Pt2GeSi in Pmn2_1, (010)-plane biaxial strain: +1%; PW91; N(E_F): 0.232 states/eV per atom
K2GeBr6 in P2_1/c; PET-OMat-S (machine-learned potential) (remark: without LO-TO splitting); highest optical phonon frequency at Γ: 214 1/cm
BaBiS2F in P4/nmm, in the SrBiS2F lattice; PBE+D3(BJ); mean distance to the closest neighbouring atom: 2.586 Å; average nearest-neighbor distance at the 4-coordinate Ba site: 2.583 Å
MoWN2 in P3m1; GGA-PBE; cell volume per atom: 10.1 A^3/atom
SnSi3C4 in Pmm2; r2SCAN+D3(BJ); formation energy: -0.04 eV atom⁻¹
PbCuTe2 in P4/mmm; r²SCAN (remark: doubtful); electronic DOS in a window of about ±0.2 eV centered on the Fermi energy: 0.597 states/eV per atom; mean magnitude of the group velocity on the Fermi surface: 5.350 10⁵ m/s
beta-LaSc3B4O12, uniaxial strain ε = -1% along [1-100]; GGA-PBEsol; computed energy band gap: 4.39 eV
CsPt2S3 in R-3m; r²SCAN; formation energy: -0.85 eV atom⁻¹